Computed values

At the hybrid DFT (HSE06) level, V3Re (P4/mmm) (remark: without LO-TO splitting) shows a highest zone-center phonon of 349 cm-1.

According to DFT (PBEsol), InHf2C MAX phase (at 12 GPa) has a volume of 16 Å³/atom.

At the BLYP level, RbO (Immm) (in the unit cell of CsO) shows a computed smallest direct gap of 1.497 eV.

According to HSEsol, Fe4Eu2AsP3 (Amm2) has a volume of 15 Å³/atom.

According to DFT (r2SCAN), PtRh2Ru (I-4m2) (uniaxial strain ε = +1.5% along [001]) has a lowest optical phonon at the zone centre (negative if imaginary) of 151.6 cm⁻¹.

At the hybrid DFT (HSE06) level, NaICl2 (P6_3/mmc) shows a computed smallest direct gap of 2.435 eV and a hole mass (harmonic mean over directions) of 1.231 m_e.

At the hybrid DFT (HSE06) level, Sr2Bi2O7 (Imma) (remark: without LO-TO splitting) shows a highest zone-center phonon of 714 cm-1.

At the TPSS level, In2MgSr (Fm-3m) shows a volume of 28 Å³/atom.

At the MACE-MPA-0 (machine-learned potential) level, Ca4AsSbO (I4mm) (+1.6% biaxial strain in the (100) plane, other dimensions held) (remark: without LO-TO splitting) shows a highest zone-center phonon of 347 cm-1.

According to DFT (r2SCAN), CuS (P63mc) (+1.2% biaxial strain in the (0001) plane) has a strain normal to the (0001) plane of -1.204 %.

According to GW (G0W0 from HSE06), Sc2AlN3 (P-3m1) (-1% biaxial strain in the (0001) plane) has a computed band gap of 1.7 eV.

According to DFT (PBEsol), GaTlF6 (R-3) has a formation energy of -2.2 eV/atom.